Relaxed structures from a DFT study of these cases:
- an O vacancy with added 2 F near the interface of monoclinic HfO2(001) on amorphous SiO2
- an O vacancy near the interface of monoclinic HfO2(001) on amorphous SiO2

They can include metastable forms and reference structures, such as a clean host or a free molecule. Learned potentials proposed many of the starting structures, and made any amorphous part.

A periodic cell (F2Hf50O177Si39, charge +2), relaxed in r2SCAN:
268
Lattice="11.4649 0 0 0.1224 11.5557 0 0 0 26.6217" pbc="T T T"
O 0.523 4.061 0.041
O 10.481 1.815 0.099
O 2.873 8.625 0.074
O 7.932 8.831 0.111
O 3.436 11.303 0.088
O 1.168 6.716 0.196
O 6.136 4.146 0.303
O 2.777 2.275 0.518
O 9.636 5.277 0.526
O 0.584 9.289 0.498
O 7.443 0.234 0.636
O 5.462 6.997 0.739
Hf 5.668 11.386 0.671
Hf 3.55 6.765 0.911
Hf 9.991 8.998 0.957
Hf 0.774 2.214 1.204
Hf 7.752 4.472 1.226
Hf 9.121 0.765 1.392
Hf 4.712 3.176 1.376
Hf 2.394 10.079 1.527
Hf 0.126 5.564 1.559
Hf 6.822 7.976 1.661
O 1.174 0.289 1.774
O 8.295 2.666 1.816
O 3.6 4.889 1.752
O 5.849 9.712 1.895
O 10.622 7.333 2
O 5.468 1.437 2.382
O 10.125 10.672 2.407
O 0.907 3.755 2.536
O 7.743 6.148 2.455
O 3.281 8.337 2.559
O 10.809 1.729 2.743
O 8.607 8.654 2.729
O 6.29 4.009 2.822
O 1.654 6.255 2.826
O 3.845 10.952 2.774
O 3.536 2.836 3.239
O 10.317 5.088 3.23
O 8.135 0.533 3.301
O 1.24 9.715 3.274
O 5.88 7.559 3.49
Hf 0.324 11.531 3.64
Hf 7.13 2.268 3.668
Hf 2.614 4.602 3.674
Hf 9.488 6.944 3.689
Hf 4.826 9.327 3.727
Hf 3.967 1.032 4.017
Hf 10.851 3.331 4.133
Hf 6.312 5.67 4.148
Hf 1.767 7.912 4.105
Hf 8.663 10.278 4.093
O 1.927 0.775 4.409
O 8.848 3.006 4.515
O 4.315 5.374 4.479
O 6.649 10.003 4.476
O 11.221 7.536 4.561
O 5.863 1.282 5.056
O 1.3 3.605 5.1
O 8.209 5.894 5.113
O 10.54 10.516 5.059
O 3.638 8.22 5.158
O 4.354 10.695 5.344
O 11.13 1.428 5.358
O 6.586 3.753 5.386
O 2.055 6.05 5.419
O 8.939 8.355 5.381
O 3.592 2.01 5.926
O 1.359 8.943 5.931
O 10.493 4.349 5.967
O 8.28 11.264 5.976
O 5.949 6.585 6.051
Hf 1.588 1.709 6.268
Hf 8.475 4.018 6.323
Hf 10.852 8.595 6.315
Hf 6.269 10.95 6.279
Hf 3.924 6.341 6.353
Hf 9.905 0.382 6.718
Hf 5.315 2.73 6.708
Hf 3.099 9.633 6.726
Hf 0.778 5.024 6.754
Hf 7.691 7.318 6.76
O 2.105 11.412 7.044
O 4.354 4.51 7.139
O 6.742 9.123 7.141
O 8.954 2.185 7.163
O 11.318 6.824 7.232
O 6.213 1.027 7.699
O 1.653 3.326 7.722
O 10.86 10.239 7.659
O 8.576 5.637 7.754
O 4.002 7.944 7.772
O 4.775 10.512 7.913
O 0.077 1.262 7.972
O 7.017 3.608 7.983
O 9.35 8.155 8.046
O 2.443 5.9 8.054
O 2.005 9.285 8.548
O 4.297 2.428 8.573
O 11.151 4.669 8.612
O 8.833 0.033 8.683
O 6.668 7.028 8.681
Hf 7.884 1.841 8.904
Hf 5.676 8.802 8.919
Hf 1.064 11.088 8.871
Hf 3.327 4.193 8.959
Hf 10.256 6.463 9.03
Hf 4.687 0.568 9.269
Hf 0.132 2.861 9.347
Hf 9.368 9.723 9.349
Hf 7.119 5.19 9.381
Hf 2.507 7.526 9.424
O 2.675 0.298 9.654
O 5.114 4.91 9.831
O 7.377 9.504 9.847
O 9.611 2.422 9.884
O 0.546 7.066 9.935
O 11.195 10.16 10.216
O 6.595 0.762 10.337
O 2.004 3.113 10.312
O 8.98 5.337 10.361
O 4.415 7.717 10.386
O 7.3 3.272 10.527
O 5.026 10.251 10.462
O 0.448 0.981 10.587
O 2.859 5.54 10.673
O 9.705 7.865 10.74
O 4.31 1.579 11.091
O 11.224 3.848 11.238
O 2.178 8.753 11.181
Hf 2.314 1.305 11.467
O 6.788 6.125 11.493
O 8.988 10.511 11.503
Hf 9.187 3.623 11.55
Hf 4.777 5.893 11.604
Hf 6.859 10.522 11.629
Hf 0.195 8.164 11.734
Hf 6.102 2.218 11.844
Hf 3.986 9.246 11.915
Hf 10.864 11.494 11.931
Hf 1.503 4.566 12.016
F 6.12 8.615 12.115
F 2.973 11.025 12.191
Hf 8.503 7.006 12.32
O 5.042 3.942 12.489
O 8.459 9.52 12.477
O 1.492 6.737 12.612
O 11.263 9.791 12.706
O 9.653 1.54 12.796
O 2.539 2.91 12.817
O 7.18 0.675 12.883
O 7.692 3.053 13.032
O 9.256 5.1 13.012
O 4.006 7.504 13.027
O 0.851 0.64 13.142
O 5.29 10.689 13.08
O 10.536 7.085 13.206
O 3.24 5.203 13.414
O 4.798 1.773 13.594
Si 3.928 3.353 13.583
O 0.37 4.681 13.625
Si 8.27 1.66 13.658
Si 2.712 6.737 13.679
Si 10.555 5.575 13.936
O 8.014 7.271 14.201
Si 4.972 0.245 14.262
O 1.727 9.871 14.292
Si 0.901 11.305 14.506
O 10.799 11.063 14.921
O 3.799 11.34 15.049
O 2.295 7.4 15.092
O 3.812 3.449 15.152
O 8.207 1.661 15.273
O 6.101 0.302 15.394
O 10.326 5.355 15.512
Si 1.683 8.842 15.566
O 8.981 9.247 15.585
Si 8.214 7.817 15.723
O 1.417 0.4 15.855
O 0.121 8.772 15.967
Si 10.39 9.892 15.999
Si 6.885 1.422 16.254
O 6.027 2.8 16.417
O 6.752 7.936 16.362
Si 2.897 11.21 16.378
Si 4.615 3.614 16.535
O 4.777 5.209 16.723
O 2.574 9.63 16.681
O 9.021 6.959 16.86
Si 10.22 5.889 17.048
O 0.141 6.6 17.488
O 10.303 10.522 17.461
O 3.444 0.39 17.625
O 3.604 3.038 17.637
O 4.572 7.742 17.623
O 7.182 0.816 17.712
Si 6.08 8.347 17.769
Si 4.194 6.184 17.895
O 6.32 9.932 17.865
O 2.607 6.034 18.045
O 9.973 4.758 18.215
Si 3.112 1.751 18.466
O 1.53 1.764 18.743
Si 1.194 6.426 18.709
Si 7.03 11.105 18.726
O 6.66 7.686 19.145
Si 10.09 10.668 19.054
O 4.96 5.676 19.221
O 8.487 10.718 19.334
O 10.748 0.442 19.505
O 1.348 7.788 19.544
Si 10.703 4.445 19.678
O 0.64 5.257 19.673
O 3.999 1.758 19.79
O 10.768 9.422 19.839
Si 0.402 1.533 19.894
O 5.949 11.385 19.888
O 11.035 2.905 19.988
Si 6.136 6.431 20.032
O 7.373 5.449 20.31
Si 0.74 8.965 20.45
O 1.818 10.186 20.444
Si 4.843 0.777 20.749
O 9.797 4.923 20.929
O 1.205 1.056 21.243
O 5.455 6.812 21.463
O 5.889 1.675 21.575
Si 8.324 5.031 21.552
Si 2.198 11.268 21.609
O 3.812 11.541 21.604
O 5.24 4.172 21.969
O 0.547 8.5 21.998
O 7.773 3.603 22.153
Si 6.278 2.998 22.392
Si 5.028 5.678 22.541
O 8.277 6.202 22.696
O 1.693 10.613 23.029
O 3.531 5.786 23.077
Si 0.734 9.319 23.383
O 5.977 5.815 23.848
O 6.084 2.505 23.936
O 10.758 9.771 23.947
Si 7.367 6.588 23.995
O 10.127 0.669 24.32
O 7.088 8.15 24.266
O 11.221 2.962 24.405
O 1.692 4.666 24.351
Si 3.207 5.151 24.538
O 8.264 10.399 24.501
O 3.542 1.411 24.586
O 1.325 8.379 24.567
O 10.689 5.477 24.749
Si 9.799 10.738 24.792
Si 4.813 2.422 24.905
O 4.117 3.869 24.956
Si 0.316 4.337 25.048
Si 11.081 1.589 25.194
O 8.117 6.004 25.321
Si 7.26 9.398 25.291
O 1.121 1.063 25.675
O 3.442 6.212 25.68
O 5.927 10.181 25.724
Si 9.666 6.19 25.768
Si 2.758 1.077 25.967
O 10.126 7.699 26.005
Si 1.373 8.196 26.165
O 5.212 1.809 26.381
O 9.964 10.746 26.418

A periodic cell (F2Hf50O177Si39, charge +2), relaxed in r2SCAN:
268
Lattice="11.4649 0 0 0.1224 11.5557 0 0 0 26.6217" pbc="T T T"
O 0.526 4.071 0.041
O 10.478 1.827 0.096
O 2.873 8.634 0.078
O 7.928 8.836 0.113
O 3.434 11.311 0.093
O 1.172 6.724 0.201
O 6.119 4.154 0.302
O 2.769 2.284 0.512
O 9.632 5.282 0.533
O 0.58 9.297 0.496
O 7.438 0.246 0.619
O 5.461 7.003 0.736
Hf 5.667 11.392 0.658
Hf 3.55 6.77 0.905
Hf 9.986 9.005 0.956
Hf 0.768 2.224 1.204
Hf 7.737 4.484 1.224
Hf 9.112 0.776 1.385
Hf 4.697 3.18 1.372
Hf 2.389 10.084 1.533
Hf 0.12 5.573 1.562
Hf 6.811 7.989 1.665
O 1.174 0.301 1.779
O 8.283 2.678 1.808
O 3.59 4.899 1.756
O 5.835 9.724 1.896
O 10.618 7.344 2.004
O 5.452 1.443 2.373
O 10.114 10.682 2.402
O 0.894 3.763 2.537
O 7.733 6.156 2.461
O 3.271 8.339 2.566
O 10.799 1.737 2.74
O 8.598 8.66 2.727
O 6.277 4.019 2.822
O 1.64 6.26 2.838
O 3.827 10.951 2.792
O 3.512 2.837 3.23
O 10.309 5.101 3.233
O 8.118 0.541 3.283
O 1.222 9.716 3.267
O 5.864 7.563 3.491
Hf 0.316 11.538 3.636
Hf 7.118 2.277 3.662
Hf 2.601 4.608 3.68
Hf 9.477 6.952 3.689
Hf 4.813 9.333 3.737
Hf 3.953 1.041 4.016
Hf 10.839 3.341 4.133
Hf 1.758 7.92 4.11
Hf 8.65 10.291 4.082
Hf 6.298 5.678 4.153
O 1.916 0.761 4.428
O 8.833 3.022 4.507
O 4.302 5.374 4.492
O 6.636 10.003 4.476
O 11.211 7.541 4.567
O 5.844 1.292 5.045
O 1.286 3.616 5.104
O 8.196 5.906 5.12
O 10.526 10.529 5.055
O 3.628 8.226 5.174
O 11.125 1.449 5.35
O 6.57 3.762 5.386
O 2.043 6.061 5.429
O 8.929 8.361 5.385
O 4.348 10.701 5.365
O 3.571 2.035 5.91
O 1.346 8.968 5.926
O 8.26 11.29 5.934
O 10.476 4.363 5.967
O 5.939 6.59 6.063
Hf 1.573 1.713 6.274
Hf 8.457 4.038 6.321
Hf 10.841 8.594 6.316
Hf 6.262 10.95 6.283
Hf 3.912 6.345 6.365
Hf 9.886 0.4 6.691
Hf 5.295 2.731 6.698
Hf 3.086 9.638 6.744
Hf 0.755 5.039 6.761
Hf 7.687 7.319 6.772
O 8.938 2.211 7.135
O 6.733 9.122 7.147
O 2.121 11.431 7.09
O 4.346 4.517 7.16
O 11.291 6.83 7.238
O 6.183 1.039 7.677
O 1.625 3.337 7.727
O 10.85 10.251 7.662
O 8.556 5.635 7.779
O 3.995 7.945 7.803
O 4.766 10.502 7.947
O 0.068 1.26 7.973
O 6.988 3.612 7.989
O 9.336 8.162 8.049
O 2.426 5.907 8.055
O 8.789 0.054 8.54
O 4.232 2.399 8.547
O 1.966 9.269 8.531
O 11.134 4.688 8.632
O 6.65 7.016 8.712
Hf 7.872 1.855 8.872
Hf 5.681 8.795 8.935
Hf 1.038 11.077 8.893
Hf 3.296 4.186 8.957
Hf 10.221 6.476 9.051
Hf 4.649 0.576 9.273
Hf 9.382 9.791 9.294
Hf 0.117 2.868 9.352
Hf 7.076 5.175 9.418
Hf 2.487 7.525 9.432
O 2.66 0.202 9.731
O 9.6 2.459 9.84
O 7.409 9.537 9.813
O 5.073 4.843 9.878
O 0.512 7.099 9.923
O 6.52 0.775 10.284
O 1.999 3.095 10.324
O 11.171 10.1 10.255
O 8.937 5.364 10.422
O 4.425 7.713 10.444
O 7.306 3.245 10.518
O 5.095 10.188 10.518
O 0.4 0.962 10.583
O 2.81 5.553 10.652
O 9.627 7.887 10.8
O 8.929 11.24 10.982
O 4.275 1.587 11.093
O 2.145 8.832 11.135
O 11.238 3.839 11.266
Hf 2.261 1.296 11.47
O 6.702 6.024 11.542
Hf 9.207 3.583 11.572
Hf 6.971 10.574 11.571
Hf 4.696 5.835 11.659
Hf 0.122 8.184 11.729
Hf 6.096 2.224 11.804
Hf 3.898 9.28 11.883
Hf 10.824 11.468 11.991
Hf 1.527 4.579 12.059
F 7.092 8.566 12.215
O 8.971 10.397 12.231
Hf 8.443 6.885 12.32
F 3.078 11.104 12.322
O 4.983 3.829 12.546
O 1.487 6.847 12.598
O 9.656 1.633 12.827
O 11.392 9.794 12.759
O 7.15 0.732 12.864
O 2.515 2.882 12.853
O 7.635 3.087 13.025
O 4.045 7.619 13.038
O 0.869 0.648 13.127
O 9.302 5.002 13.05
O 5.441 10.509 13.066
O 10.501 7.062 13.182
O 3.258 5.332 13.32
O 4.731 1.562 13.623
Si 3.955 3.07 13.599
Si 2.721 6.832 13.65
Si 8.251 1.715 13.655
O 0.427 4.75 13.662
Si 10.56 5.579 13.956
Si 5.068 0.038 14.272
O 8.08 7.101 14.257
O 1.796 9.859 14.321
Si 0.981 11.3 14.487
O 10.891 11.083 14.962
O 3.804 3.446 15.11
O 2.33 7.402 15.108
O 3.993 11.002 15.128
O 8.217 1.698 15.27
O 6.214 0.23 15.365
O 10.342 5.367 15.536
O 9.015 9.225 15.454
Si 1.685 8.822 15.585
O 1.619 0.443 15.746
Si 8.269 7.784 15.709
O 0.111 8.721 15.913
Si 10.406 9.862 15.956
Si 6.907 1.396 16.244
O 5.992 2.739 16.377
O 6.812 7.944 16.356
Si 2.981 11.131 16.376
Si 4.602 3.586 16.505
O 4.785 5.175 16.703
O 2.49 9.614 16.762
O 9.098 7.021 16.9
Si 10.263 5.91 17.068
O 10.264 10.439 17.436
O 0.202 6.587 17.5
O 3.516 0.361 17.602
O 3.582 3.012 17.598
O 4.617 7.716 17.594
O 7.197 0.809 17.711
Si 6.117 8.338 17.754
Si 4.237 6.16 17.882
O 6.321 9.928 17.858
O 2.656 6.015 18.079
O 9.993 4.781 18.231
Si 3.128 1.714 18.433
O 1.545 1.689 18.702
Si 1.238 6.401 18.732
Si 7.038 11.095 18.722
Si 10.09 10.625 19.03
O 6.694 7.688 19.137
O 5.031 5.652 19.191
O 8.492 10.695 19.33
O 10.755 0.406 19.451
O 1.378 7.758 19.578
Si 10.728 4.428 19.68
O 0.672 5.229 19.686
O 4.01 1.752 19.763
O 10.783 9.393 19.824
Si 0.408 1.496 19.851
O 11.052 2.875 19.934
O 5.96 11.381 19.885
Si 6.178 6.428 20.021
O 7.421 5.459 20.316
O 1.827 10.169 20.441
Si 0.751 8.947 20.453
Si 4.848 0.777 20.734
O 9.83 4.88 20.949
O 1.196 1.038 21.215
O 5.47 6.806 21.441
O 5.887 1.678 21.564
Si 8.354 5.018 21.563
Si 2.2 11.262 21.596
O 3.812 11.546 21.589
O 5.244 4.173 21.956
O 0.542 8.501 22.005
O 7.776 3.598 22.156
Si 6.278 2.997 22.385
Si 5.037 5.681 22.525
O 8.305 6.188 22.709
O 1.696 10.617 23.022
O 3.541 5.796 23.066
Si 0.735 9.326 23.384
O 5.987 5.815 23.832
O 6.075 2.503 23.927
Si 7.378 6.583 23.994
O 10.762 9.783 23.95
O 10.121 0.681 24.32
O 1.69 4.689 24.344
O 7.1 8.146 24.263
O 11.234 2.968 24.402
Si 3.209 5.163 24.526
O 8.264 10.401 24.499
O 3.533 1.414 24.583
O 1.326 8.387 24.57
O 10.683 5.479 24.753
Si 9.796 10.747 24.791
Si 4.805 2.427 24.897
O 4.112 3.875 24.942
Si 0.32 4.346 25.047
Si 11.081 1.597 25.192
O 8.111 6 25.331
Si 7.261 9.397 25.287
O 1.116 1.061 25.676
O 3.448 6.22 25.674
O 5.925 10.178 25.717
Si 9.662 6.19 25.774
Si 2.753 1.081 25.966
O 10.121 7.7 26.008
Si 1.373 8.204 26.167
O 5.204 1.815 26.374
O 9.961 10.755 26.418

A periodic cell (F2Hf50O177Si39, charge +1, net moment 1 μB), relaxed in r2SCAN:
268
Lattice="11.4649 0 0 0.1224 11.5557 0 0 0 26.6217" pbc="T T T"
O 0.526 4.075 0.044
O 10.483 1.829 0.093
O 2.875 8.637 0.081
O 7.928 8.837 0.112
O 3.441 11.316 0.093
O 1.171 6.727 0.202
O 6.125 4.161 0.306
O 2.769 2.29 0.509
O 9.63 5.287 0.531
O 0.581 9.301 0.499
O 7.44 0.254 0.598
O 5.459 7.012 0.733
Hf 5.67 11.397 0.669
Hf 3.55 6.774 0.923
Hf 9.987 9.007 0.962
Hf 0.769 2.228 1.21
Hf 7.741 4.486 1.234
Hf 9.11 0.78 1.382
Hf 4.704 3.184 1.38
Hf 2.394 10.086 1.541
Hf 0.123 5.578 1.573
Hf 6.811 7.987 1.673
O 1.183 0.306 1.777
O 8.29 2.681 1.804
O 3.599 4.902 1.759
O 5.843 9.728 1.897
O 10.621 7.347 2.003
O 5.454 1.441 2.364
O 10.115 10.684 2.391
O 0.899 3.765 2.539
O 7.733 6.157 2.465
O 3.274 8.34 2.567
O 10.801 1.739 2.735
O 8.602 8.656 2.723
O 6.281 4.015 2.828
O 1.648 6.261 2.839
O 3.835 10.951 2.791
O 3.517 2.84 3.229
O 10.312 5.107 3.231
O 8.11 0.541 3.259
O 1.227 9.72 3.265
O 5.86 7.56 3.488
Hf 0.322 11.545 3.638
Hf 7.125 2.28 3.675
Hf 2.606 4.611 3.695
Hf 9.48 6.957 3.701
Hf 4.817 9.336 3.749
Hf 3.956 1.043 4.024
Hf 10.846 3.345 4.142
Hf 1.762 7.924 4.125
Hf 8.648 10.295 4.075
Hf 6.303 5.678 4.17
O 1.923 0.756 4.428
O 8.839 3.022 4.503
O 4.308 5.371 4.5
O 6.637 9.993 4.473
O 11.216 7.545 4.568
O 5.844 1.299 5.038
O 10.527 10.538 5.037
O 1.295 3.624 5.104
O 8.203 5.914 5.121
O 3.633 8.233 5.179
O 11.139 1.462 5.332
O 6.579 3.764 5.394
O 2.051 6.068 5.433
O 8.936 8.369 5.385
O 4.357 10.708 5.365
O 3.574 2.038 5.908
O 1.348 8.975 5.924
O 8.254 11.32 5.878
O 10.482 4.366 5.964
O 5.944 6.595 6.067
Hf 1.579 1.712 6.287
Hf 8.462 4.035 6.338
Hf 10.843 8.596 6.331
Hf 6.268 10.949 6.292
Hf 3.917 6.343 6.385
Hf 9.882 0.41 6.664
Hf 5.299 2.726 6.715
Hf 0.759 5.043 6.776
Hf 7.696 7.325 6.79
Hf 3.091 9.642 6.761
O 8.946 2.219 7.127
O 2.131 11.437 7.097
O 4.355 4.515 7.167
O 11.299 6.835 7.235
O 6.75 9.131 7.152
O 10.856 10.27 7.644
O 6.176 1.033 7.67
O 1.63 3.333 7.726
O 8.562 5.63 7.777
O 4 7.944 7.807
O 4.769 10.495 7.944
O 0.067 1.263 7.957
O 6.995 3.595 7.999
O 2.436 5.901 8.057
O 9.347 8.167 8.051
O 8.737 0.038 8.405
O 1.966 9.267 8.528
O 4.23 2.388 8.553
O 11.144 4.696 8.632
O 6.661 7.012 8.714
Hf 7.876 1.831 8.89
Hf 1.024 11.078 8.906
Hf 3.298 4.174 8.971
Hf 5.698 8.804 8.96
Hf 10.224 6.488 9.066
Hf 4.647 0.555 9.305
Hf 9.374 9.852 9.286
Hf 0.109 2.862 9.357
Hf 7.082 5.167 9.429
Hf 2.504 7.534 9.445
O 2.642 0.183 9.748
O 9.595 2.485 9.817
O 7.431 9.52 9.816
O 5.077 4.834 9.878
O 0.528 7.095 9.915
O 11.181 10.053 10.241
O 6.511 0.785 10.28
O 1.989 3.082 10.329
O 8.943 5.366 10.415
O 4.452 7.697 10.443
O 7.31 3.24 10.525
O 5.106 10.189 10.499
O 0.349 0.948 10.571
O 2.817 5.541 10.654
O 9.639 7.866 10.813
O 8.961 11.329 10.822
O 4.246 1.577 11.103
O 2.186 8.826 11.134
O 11.234 3.844 11.267
Hf 2.201 1.262 11.48
O 6.714 5.992 11.548
Hf 9.199 3.58 11.578
Hf 7.161 10.558 11.625
Hf 4.706 5.827 11.663
Hf 0.137 8.185 11.72
Hf 6.077 2.211 11.793
Hf 3.956 9.295 11.88
Hf 10.664 11.401 11.991
Hf 1.528 4.568 12.056
F 7.032 8.508 12.162
Hf 8.45 6.902 12.319
F 3.093 11.098 12.343
O 4.961 3.815 12.541
O 1.492 6.846 12.591
O 8.904 10.293 12.641
O 11.408 9.786 12.746
O 9.637 1.68 12.829
O 7.136 0.779 12.874
O 2.493 2.864 12.858
O 7.608 3.128 13.03
O 9.306 5.012 13.048
O 4.061 7.611 13.032
O 0.825 0.634 13.09
O 5.494 10.503 13.058
O 10.509 7.069 13.192
O 3.256 5.329 13.319
O 4.716 1.546 13.63
Si 3.939 3.045 13.588
Si 2.73 6.833 13.635
Si 8.232 1.761 13.657
O 0.431 4.75 13.664
Si 10.567 5.583 13.949
Si 5.087 0.021 14.255
O 8.084 7.121 14.264
O 1.794 9.843 14.303
Si 0.968 11.283 14.435
O 10.893 11.068 14.964
O 3.796 3.44 15.1
O 2.337 7.395 15.101
O 4.02 10.953 15.111
O 8.203 1.736 15.277
O 6.211 0.239 15.373
O 10.347 5.365 15.533
O 9.003 9.228 15.529
Si 1.68 8.813 15.566
O 1.635 0.439 15.681
Si 8.261 7.781 15.721
O 0.107 8.701 15.902
Si 10.417 9.857 15.962
Si 6.898 1.408 16.242
Si 2.979 11.12 16.327
O 5.972 2.742 16.4
O 6.798 7.928 16.364
Si 4.579 3.584 16.497
O 4.763 5.173 16.702
O 2.474 9.616 16.745
O 9.073 6.993 16.913
Si 10.254 5.899 17.063
O 10.326 10.445 17.447
O 0.183 6.59 17.513
O 3.502 0.361 17.559
O 3.551 3.016 17.59
O 4.598 7.719 17.597
O 7.197 0.815 17.71
Si 6.1 8.341 17.75
O 6.306 9.931 17.85
Si 4.221 6.161 17.878
O 2.642 6.013 18.083
O 9.997 4.762 18.226
Si 3.113 1.7 18.404
O 1.533 1.666 18.695
Si 1.226 6.404 18.735
Si 7.038 11.094 18.707
Si 10.098 10.621 19.031
O 6.673 7.701 19.142
O 5.017 5.657 19.19
O 8.494 10.678 19.304
O 10.739 0.408 19.484
O 1.376 7.761 19.58
O 4.002 1.728 19.731
Si 10.725 4.425 19.678
O 0.662 5.236 19.696
O 10.779 9.393 19.843
Si 0.407 1.491 19.856
O 11.063 2.877 19.944
O 5.975 11.377 19.886
Si 6.161 6.436 20.018
O 7.407 5.469 20.31
O 1.828 10.17 20.442
Si 0.752 8.947 20.458
Si 4.847 0.774 20.715
O 9.816 4.875 20.941
O 1.205 1.04 21.218
O 5.457 6.814 21.44
O 5.874 1.695 21.541
Si 8.342 5.026 21.555
Si 2.206 11.263 21.596
O 3.819 11.545 21.583
O 5.228 4.183 21.957
O 0.555 8.498 22.01
O 7.761 3.607 22.149
Si 6.263 3.005 22.377
Si 5.029 5.691 22.529
O 8.301 6.199 22.698
O 1.706 10.617 23.022
O 3.537 5.813 23.076
Si 0.742 9.329 23.388
O 5.99 5.821 23.827
O 6.067 2.499 23.915
O 10.765 9.79 23.939
Si 7.38 6.593 23.99
O 10.124 0.683 24.318
O 1.692 4.69 24.347
O 7.098 8.154 24.261
O 11.239 2.969 24.404
Si 3.208 5.171 24.535
O 8.267 10.4 24.494
O 3.531 1.42 24.583
O 1.329 8.393 24.575
O 10.686 5.481 24.753
Si 9.799 10.748 24.789
Si 4.803 2.431 24.897
O 4.118 3.883 24.931
Si 0.321 4.348 25.053
Si 11.086 1.596 25.193
O 8.118 6.006 25.319
Si 7.261 9.402 25.292
O 1.12 1.055 25.669
O 3.445 6.223 25.685
O 5.926 10.184 25.716
Si 9.665 6.196 25.775
Si 2.755 1.084 25.97
O 10.124 7.706 26.002
Si 1.375 8.208 26.175
O 5.205 1.825 26.371
O 9.965 10.754 26.412
